beta-Ga2O3 [C2/m], S on O's site next to interstitial H, charge +1, at a 3-fold site of O, C1 symmetry; HSE06 at r2SCAN's lattice (remark: the structure may be metastable in r2SCAN); bond length r(H–O) in the defect centre: 0.972 Å; H...O separation between the hydrogen of the defect and the closest acceptor it points towards: 2.466 Å
monoclinic HfO₂ [#14], Fᵢ–Hᵢ complex, charge state 0, C1 symmetry; PBEsol at r2SCAN's lattice; bond length r(H–O) in the defect centre: 0.990 Å; H...O separation between the hydrogen of the defect and the closest acceptor it points towards: 1.794 Å; minimum F-Hf bond distance at the defect site: 2.099 Å
alpha-Al2O3 [R-3c], Mg on Al's site next to interstitial H, charge +2, C1 symmetry; RPBE at r2SCAN's lattice; bond length r(H–O) in the defect centre: 1.005 Å; H...O separation between the hydrogen of the defect and the closest acceptor it points towards: 1.654 Å
low quartz (O₂Si), Sn_Si–Hᵢ complex, charge state -1, C1 symmetry; r²SCAN; H–O bond length at the defect (72-site supercell, single k-point): 0.992 Å; H···O distance from the defect's H to the nearest acceptor it faces (72-site supercell, single k-point): 1.529 Å; total magnetic moment (spin contribution): 0 μ_B
rutile O₂Sn [#136], V_Sn–Hᵢ complex, defect charge -3, near-Cs geometry, strictly C1; RPBE at r2SCAN's lattice (remark: further local modes may be missing); bond length r(H–O) in the defect centre: 0.986 Å; H...O separation between the hydrogen of the defect and the closest acceptor it points towards: 2.281 Å
HfO₄Zr [#7], La_Hf–Hᵢ complex, polar o-phase, Hf/Zr on alternating (001) planes, q = 0, defect point group C1; RPBE at r2SCAN's lattice; bond length r(H–O) in the defect centre: 0.979 Å; H...O separation between the hydrogen of the defect and the closest acceptor it points towards: 1.902 Å
GaInO₄Zn [#10], Hᵢ–Oᵢ complex, Ga and Zn arranged in rows, defect of C1 symmetry in the +1 charge state; RPBE at r2SCAN's lattice; bond length r(H–O) in the defect centre: 1.001 Å; H...O separation between the hydrogen of the defect and the closest acceptor it points towards: 1.696 Å; O-O bond distance at the defect site: 1.458 Å
HfSiO4 [I41/amd], interstitial H, charge +1, C1 symmetry; r²SCAN; bond length r(H–O) in the defect centre: 0.996 Å; H...O separation between the hydrogen of the defect and the closest acceptor it points towards: 1.885 Å; total magnetic moment (spin contribution): 0 μ_B
monoclinic O₂Zr [#14], La_Zr–Hᵢ complex, charge state 0, C1 symmetry; PBEsol at r2SCAN's lattice (remark: the structure may be metastable in r2SCAN); bond length r(H–O) in the defect centre: 1.004 Å; H...O separation between the hydrogen of the defect and the closest acceptor it points towards: 1.721 Å
hexagonal La2O3 [P-3m1], interstitial H next to interstitial H, charge +2, at a 4-fold site of O, C1 but nearly Cs symmetry; PBEsol at r2SCAN's lattice; 2nd-shortest H-O bond distance at the defect site: 1.012 Å; r(H···O) (one H of the defect's pair, nearest acceptor it faces): 1.633 Å; minimum H-O bond distance at the defect site: 1.011 Å; hydrogen–acceptor distance d(H···O) for the other of the defect's two H atoms and the nearest acceptor it points towards: 1.647 Å
wurtzite ZnO [P63mc], vacancy of Zn next to interstitial H, charge -1, Cs symmetry; RPBE at r2SCAN's lattice (remark: further local modes may be missing); bond length r(H–O) in the defect centre: 0.991 Å; H...O separation between the hydrogen of the defect and the closest acceptor it points towards: 2.31 Å
bixbyite In₂O₃, Al_In–Hᵢ complex, charge state +1, C1 symmetry; r²SCAN; bond length r(H–O) in the defect centre: 0.981 Å; H...O separation between the hydrogen of the defect and the closest acceptor it points towards: 1.871 Å; mean separation of the defect's aluminum atom from 2 neighbouring oxygen atoms: 1.924 Å; total magnetic moment (spin contribution): 0 μ_B
cubic O₃Sc₂, Hᵢ, charge state +1, C1 symmetry; PBEsol at r2SCAN's lattice; bond length r(H–O) in the defect centre: 1.026 Å; H...O separation between the hydrogen of the defect and the closest acceptor it points towards: 1.627 Å
anatase O₂Ti, Hᵢ, Cs geometry, charge q = +1; HSE06 at r2SCAN's lattice; bond length r(H–O) in the defect centre: 0.972 Å; H...O separation between the hydrogen of the defect and the closest acceptor it points towards: 2.101 Å
sinoite (N₂OSi₂), B_Si–Hᵢ complex, charge state 0, C1 symmetry; RPBE at r2SCAN's lattice; bond length r(H–O) in the defect centre: 0.968 Å; H...N separation between the hydrogen of the defect and the closest acceptor it points towards: 2.543 Å; mean separation of the defect's boron atom from 3 neighbouring nitrogen atoms: 1.491 Å
MgO, Hᵢ, q = +1, C3v; r²SCAN; bond length r(H–O) in the defect centre: 0.973 Å; H...O separation between the hydrogen of the defect and the closest acceptor it points towards: 2.193 Å; total magnetic moment (spin contribution): 0 μ_B